First-principles data

When Li$_{\mathrm{Zn}}$–Sn$_{\mathrm{In}}$ in ZnGaInO$_{4}$ (P2/m, monoclinic) (no cation disorder, lowest-energy defect geometry at each charge) is calculated with DD-r²SCAN (remark: the pair may not be bound; not checked against measurements), the (2+/1+) double donor level above the valence band is 0.75 eV, the ∂(ε(+2/+1) − E$_{VBM}$)/∂P is -27 meV/GPa and the pressure coefficient of the depth of the (+2/+1) charge transition level below the conduction band edge is 50 meV/GPa. We ran rev-vdW-DF2//r²SCAN+rVV10 on the reaction O-H* + MoCl5 → O-MoCl4* + HCl at a full inhibitor layer of acetylacetone (enol) (bound by Hacac + OH* → C5H7O2* + H2O; 3.1 per nm²), less one molecule per cell, on amorphous Ta$_{2}$O$_{5}$ with 4.7×10¹⁴ OH/cm² (1.27 nm² surface unit cell) (remark: not checked against measurements; one patch of a glass that a learned potential made; the slab has a lower form) and found that its apparent activation energy relative to the separated reactants is -0.62 eV, its activation barrier relative to the adsorbed state is 0.61 eV, its ΔE‡ shift of the TS level by the inhibitor (inhibited − uninhibited, best site on each) is 1.32 eV, its reaction energy to the adsorbed products, relative to the separated reactants is -1.54 eV and its reaction energy to the fully separated products, referenced to the separated reactants is -1.20 eV. When an O atom (bonded to 1 In, 1 Ga and 1 Zn; 2.52 Å from the defect) at an O vacancy (charge 0; the missing O was bonded to 2 In, 1 Ga and 1 Zn; nearest metals In at 1.7 Å, Zn at 1.9 Å, In at 2.5 Å, Ga at 2.6 Å and Zn at 3.5 Å) in amorphous multicomponent oxide with In, Ga and Zn cations in a mole ratio of 4:2:3 is calculated with r²SCAN (remark: not checked against measurements; a learned potential made the glass; it may ionize in a larger cell; with the core hole its sign may differ), the initial-state O 1s core-level binding energy shift relative to the O average in the defect-free film is -0.06 eV and the initial-state ΔBE(O 1s) vs. the same atom without the defect is 0.26 eV. When CH$_{3}$CO adsorbed on the Rh(211) surface is calculated with rev-vdW-DF2, the q$_{ads}$ (Bader) is -0.20 e, the ΔWF on adsorption, 1.07 nm² per adsorbate is -0.36 eV and the highest unscaled harmonic adsorbate frequency ω$_{max}$ is 3035 cm⁻¹. When a surface Mo atom (bonded to 2 O and 10 Mo, and to O and C of the adsorbate; 1.0 Å below the adsorbate-free surface's top heavy atom) beside intact adsorbed W(CO)6 on O-covered Mo(110) (0.50 ML, threefold sites, 2×1) (areal coverage of 0.89 per square nanometer) is calculated with r²SCAN ΔSCF on r²SCAN+rVV10 geometries (remark: its lab check passed, but had no case like this; at best metastable, as a reacted form is lower), the Mo 3d5/2 core-level binding energy (CLBE, Fermi-level reference, aligned to one measured peak) is 228.38 eV, the ΔE$_{B}$(Mo 3d5/2) relative to the substrate line is 0.49 eV, the initial-state Mo 3d5/2 chemical shift referenced to the substrate signal is 0.56 eV and the relaxation contribution to the Mo 3d5/2 chemical shift with respect to the substrate peak is -0.07 eV. When Zn in place of one Cu atom in the top plane of the Cu(110) surface is calculated with rev-vdW-DF2, the Zn height above the topmost atoms of the clean surface is 0.11 Å, the off-site displacement of Zn is 0.11 Å, the shortest d(Zn–Cu) is 2.54 Å, the Bader charge on Zn is 0.18 e and the largest shift in a host atom's position is 0.01 Å. When an unsupported (0001) slab of corundum-type α-Ga$_{2}$O$_{3}$ (space group R$\bar{3}$c) containing 6 cation layers (HF adsorbed on both surfaces at 1 per 22 Å² each, indexed to lattice parameters 5.0, 5.0 and 13.4 Å) is calculated with r²SCAN+rVV10 (remark: not checked against measurements), the surface formation energy (mean of both faces, relative to the crystal and free HF at 0 K) is 0.3 J/m², the energy relative to the bulk β (C2/m) phase and free HF at 0 K is 74.0 meV per cation, the energy of the crystal that it was cut from relative to the bulk β (C2/m) phase is -1.3 meV per cation and the E$_{ads}$ per HF on the clean slab (negative if exothermic) is -1.570 eV. We ran transition-state theory on r²SCAN+rVV10 on bis(cyclopentadienyl)dihydridomolybdenum adsorbed on a full inhibitor layer of acetylacetone (enol) (bound by Hacac + NH2* → C5H7O2* + NH3; 3.4 per nm²), less one molecule per cell, on amorphous Si$_{3}$N$_{4}$ surface with 4.3 NH$_{2}$ nm⁻² and 4.3 NH nm⁻² (10 Pa gas pressure, 1.16 nm² cell) (remark: not checked against measurements; one patch of a glass that a learned potential made; the slab has a lower form; with estimated vibrations) and found that its log10 of the equilibrium fractional coverage by the intact molecule at 250 °C, ignoring reactions is -6.8. We ran HSE06 on r²SCAN geometries on a Zn atom (bonded to 4 O at 1.86 to 2.01 Å) in amorphous multicomponent oxide with In, Ga and Zn cations in a mole ratio of 1:4:1 (melt-quench model no. 1, without defects) (remark: such values missed their lab check; a learned potential made the glass) and found that its ⁶⁷Zn quadrupolar coupling constant C_Q is -23.8 MHz. When the reaction [C4H7O2]* + Mo(CO)6 → [C4H7O2]Mo(CO)5* + CO at a full inhibitor layer of butanoic acid (bound by nPrCOOH + OH* → C4H7O2* + H2O; 3.4 per nm²), less one molecule per cell, on amorphous SiO$_{2}$ with 4.1×10¹⁴ OH/cm² (1.45 nm² surface unit cell) is calculated with r²SCAN+rVV10 (remark: not checked against measurements; one patch of a glass that a learned potential made; the slab has a lower form), the reaction energy to the adsorbed products, relative to the separated reactants is 0.35 eV and the reaction energy to the fully separated products, referenced to the separated reactants is 0.37 eV. We ran r²SCAN+rVV10 on SiBr$_{4}$ adsorbed on single-layer MoS$_{2}$ without a substrate (molecular adsorbate, areal density 0.72 nm⁻²) and found that its deformation energy of the substrate is 0.00 eV, its ΔE$_{def}$ of the adsorbate is 0.00 eV, its adsorbate-surface interaction energy E$_{int}$ at the adsorbed geometry is -0.45 eV, its nonlocal dispersion contribution to the adsorption energy is -0.35 eV, its ΔZPE_ads is 0.01 eV and its highest harmonic ν̃ of the adsorbate is 490 cm⁻¹. When hafnium-doped wurtzite GaN (12.5% of the cation sites) with 4.17% compensating cation vacancies (fully relaxed, single Ga$_{40}$Hf$_{6}$N$_{48}$ SQS) is calculated with HSE (remark: the same calculation in r2SCAN+rVV10 missed its lab check), the ε∞ (E ⊥ c) is 5.25 and the ε∞ (E ∥ c) is 5.39. When aqueous-phase Si–Cl bond breaking by F⁻ attack on a SiH(SiH$_{3}$)$_{2}$–Cl cluster representing silicon after halogen etching (associative pathway, 3 additional explicit waters, etchant concentration 1 mol/L) is calculated with r²SCAN-D4/SMD//B3LYP-D4 (remark: this method missed its lab check; rough, as its top isn't a saddle), the Gibbs free energy of activation ΔG‡ at 25 °C for the greatest climb from the reactants or any previously reached minimum is 32.4 kJ mol⁻¹ and the common logarithm of the transition-state theory (TST) rate per bond per second in 1 molar etchant at 25 °C is 7.1. We ran r²SCAN on an O atom (bonded to 1 In, 1 Ga and 1 Zn at 1.85 to 2.10 Å) in amorphous multicomponent oxide with In, Ga and Zn cations in a mole ratio of 2:2:1 (melt-quench model no. 3, without defects) (remark: such values missed their lab check; a learned potential made the glass) and found that its oxygen-17 quadrupolar coupling C_Q is 5.03 MHz and its asymmetry η$_{Q}$ of the quadrupole coupling tensor is 0.04. We ran RPBE on an individual Ru atom on the (110) surface of Ta (no chemical reaction with the support) (remark: the same calculation in r2SCAN+rVV10 missed its lab check) and found that its adatom binding energy E$_{b}$, free-atom reference (positive = bound) is 6.41 eV. When an O atom (bonded to 3 In and 1 Ga; to 4 In without the defect; 3.76 Å from the defect) at an O vacancy (charge +2; the missing O was bonded to 3 In and 1 Ga; nearest metals Ga at 1.9 Å, In at 2.3 Å, In at 2.5 Å, In at 2.5 Å and In at 3.4 Å) in amorphous In-Ga oxide (In:Ga = 3:1) is calculated with r²SCAN (remark: not checked against measurements; a learned potential made the glass; includes a lasting rearrangement of the glass; without the cell's charged background, about 0.2 eV higher per unit of positive charge; with the core hole its sign may differ), the initial-state O 1s core-level binding energy shift relative to the O average in the defect-free film is 0.23 eV and the initial-state ΔBE(O 1s) vs. the same atom without the defect is 0.19 eV. When β-Ga$_{2}$O$_{3}$:Ge (C2/m, [Ge] = 6.3×10²⁰ cm⁻³, on 1.67% of Ga sites) (r2SCAN cell dimensions of the dopant-free crystal, periodic neutral dopants on 4-coordinate sites with O ligands, local point group m, spin-orbit effects excluded) is calculated with TASK on r²SCAN geometries (remark: not checked against measurements; another form is close in energy, and other methods may prefer it), the free-electron count per dopant is 1. When a Pca2_1 ZrO$_{2}$ (011) slab in vacuum (8 cation layers) (polar direction c, 38 Å² surface cell with 2 H⁺ attached to the negative face and 2 OH⁻ to the positive face) is calculated with r²SCAN+rVV10 (remark: not checked against measurements), the average bond length of 2-fold coordinated O at the negative polar surface is 2.04 Å, the average net Bader charge of O with 2 cation neighbors at the P− surface is -1.30 e, the average bond length of 3-fold coordinated O at the negative polar surface is 2.15 Å, the average net Bader charge of O with 3 cation neighbors at the P− surface is -1.32 e, the mean bond length ⟨d⟩ between OH and its 2 cation neighbours on the face with negative bound charge is 2.22 Å and the mean net charge from Bader analysis of OH with 2 cation neighbours on the polarisation's negative face is -0.73 e. When the gas-phase dissociation Mo(iPrCp)2H → Mo(iPrCp)2 + H is calculated with PBE0-D3(BJ)//ωB97X-D3(BJ) (remark: not checked against measurements), the ΔE$_{diss}$(0 K) is 2.56 eV. We ran r²SCAN ΔSCF on a S$_{\mathrm{Si}}$ center in 4H-SiC (P6$_{3}$mc, hexagonal) (4H polytype, charge -2, on the Si site with 4 C at 1.88 to 1.89 Å, atom: S with 3 C at 1.86 to 2.33 Å, part of the defect) (remark: such values missed their lab check, which had only other elements) and found that its S 2p BE shift referenced to the sulfur-on-carbon defect with charge +2 is -3.09 eV, its initial-state contribution to the S 2p core-level shift relative to substitutional S on the C site in charge state +2 is -2.72 eV and its final-state contribution to the S 2p core-level shift relative to S on the C site in charge state +2 is -0.37 eV. When a Si$_{\mathrm{O}}$ center in monoclinic HfO$_{2}$ (P2$_{1}$/c, monoclinic) (Wyckoff position 4e, coordinated by 3 Hf and 1 O at an average distance of 2.19 Å) is calculated with r²SCAN, the nearest-neighbour Si–O distance, charge state 0 is 1.79 Å, the Δr(Si) from the lattice site, q = 0 is 1.25 Å, the nearest-neighbour Si–Hf distance, charge state -2 is 2.42 Å, the Δr(Si) from the lattice site, q = -2 is 1.29 Å, the nearest-neighbour Si–Hf distance, charge state -3 is 2.42 Å and the Δr(Si) from the lattice site, q = -3 is 1.29 Å. We ran r²SCAN+rVV10 on a zero-bias junction of w-ZnO(0001) with N-terminated NbN(111) on both sides (abrupt monodomain MFM stack, film of 8 cation layers, rs-NbN strained to its lattice, layers numbered from tail to head of P) (remark: not checked against measurements; an electrode reconstructed) and found that its cation–anion polar displacement along the film normal in cation plane 7 is 0.63 Å and its cation–anion polar displacement along the film normal in cation plane 8 is 0.65 Å. We ran ωB97M(2)//PBE0-D3(BJ) on the gas-phase reaction GeH2Me2 → GeH2Me + Me and found that its BDE_298 is 336.8 kJ mol⁻¹. When an In atom (bonded to 6 O; 2.66 Å from the defect) at interstitial H (charge -1; as a hydroxyl; nearest metals Ga at 2.4 Å, In at 2.7 Å, In at 2.7 Å, In at 2.8 Å and In at 2.8 Å) in amorphous multicomponent oxide with In, Ga and Zn cations in a mole ratio of 2:1:1 is calculated with LAK on r²SCAN geometries (remark: such values missed their lab check, which had only other elements; a learned potential made the glass; metals trap two of the electrons, and in HSE06 such forms are almost never as stable as charge +1), the ¹¹⁵In quadrupole coupling C_Q (eQV_zz/h) is 271 MHz. We ran r²SCAN+rVV10 on rs-GaN doped with 12.5 cat.% Be and compensated by V_N on 4.17% of the N sites (fully relaxed, single Ga$_{42}$Be$_{6}$N$_{46}$ SQS) (remark: this method missed its lab check) and found that its relative energy with respect to the wurtzite phase is 797.9 meV per formula unit. We ran scalar-relativistic r²SCAN on a single gas-phase pair of neutral B and Hf atoms (pair potential normalized to the Coulomb repulsion of the bare nuclei, lowest electronic state obtained) (remark: not checked against measurements) and found that its screening function of the repulsive pair potential at 0.45 Å is 0.0669, its screening function of the repulsive pair potential at 0.5 Å is 0.0540 and its screening function of the repulsive pair potential at 0.6 Å is 0.0364. We ran optB88-vdW on rev-vdW-DF2 geometries on an ordered monolayer of the sulfonic acid C10H5F17O3S (R-SO3H → RSO3* + H*, R = 1H,1H,2H,2H-perfluorodecyl, H* on a surface anion) on pristine (0001) face of the α polymorph of Al$_{2}$O$_{3}$ (molecules packed at 2.04 per nm², 2 to a cell) (remark: this kind of calculation missed its lab check; such changes were mostly too negative; a surface atom has sunk, which raises the work function, and another form may be as low) and found that its vacuum level shift ΔE$_{vac}$ on coating, excluding band bending is 0.74 eV. We ran ωB97M-V//ωB97X-D3(BJ) on the gas-phase dissociation acac⁺ (rearranged) → CH3CCHC(O)CH3 + O⁺ (parent molecule: the neutral radical of the acetylacetonato ligand) (remark: not checked against measurements; unsure, as CCSD(T) disagrees) and found that its 0 K dissociation energy is 11.02 eV. We ran HSE on Al on Si's site next to In on Si's site in diamond cubic Si (Fd-3m) (in its lowest form at each charge) (remark: the pair may not be bound) and found that its formation energy change ΔE$_{form}$ at the VBM for defect charge -2 and a +1.5% hydrostatic change in cell volume is -151 meV. When the reaction Ru(tmm)(CO)3 → Ru(tmm)(CO)2* + CO* (Ru(tmm)(CO)3 = tricarbonyl(trimethylenemethane)ruthenium) at a full inhibitor layer of CF3COOH (bound by CF3COOH → C2O2F3* + ½ H2; 5.6 per nm²) on pristine (100) surface of TiN (10 Pa gas pressure, 1.78 nm² cell) is calculated with transition-state theory on optB88-vdW//r²SCAN+rVV10 (remark: not checked against measurements; from a constrained structure, not a true saddle; its electronic state is in doubt; the final products' energy is unknown; with estimated vibrations), the log10 of net reaction events per site per second at 150 °C, disregarding competing reactions is -66.4, the log10 of net reaction events per site per second at 250 °C, disregarding competing reactions is -54.2 and the log10 of net reaction events per site per second at 350 °C, disregarding competing reactions is -45.8. When an O atom (in C8H10O2Ru; bonded to C, and to W of the surface) of reacted tricarbonyl(2,3-dimethylbutadiene)ruthenium (split into C8H10O2Ru (on W) and CO (on W)) on clean W(110) surface (areal coverage of 0.88 per square nanometer) is calculated with r²SCAN ΔSCF on r²SCAN+rVV10 geometries (remark: not checked against measurements; other products may be lower), the work-function-corrected O 1s binding-energy shift (φ of the adsorbate-free surface added) relative to C-bound O in the free Ru(dmbd)(CO)$_{3}$ molecule is -3.46 eV, the initial-state part of the O 1s shift (relative to O bonded to C in gaseous Ru(dmbd)(CO)3, after adding the adsorbate-free surface's work function) is -0.42 eV and the final-state (screening) part of the O 1s shift (relative to O bonded to C in gaseous Ru(dmbd)(CO)3, after adding the adsorbate-free surface's work function) is -3.04 eV. We ran ωB97X-D3(BJ) on the reactant complex for MoOF$_{4}$ + cyclo[NHSiH$_{2}$NHSiH$_{2}$] → MoO(NHSiH$_{2}$NHSiH$_{2}$F)F$_{3}$ in the gas phase (singlet; second reactant: a molecular model of a silazane ring of two Si; surface modeled: silicon nitride) and found that its Si–F distance (bond formed in the reaction) is 3.12 Å and its Mayer bond index of the Si-F bond that the reaction creates is 0.00.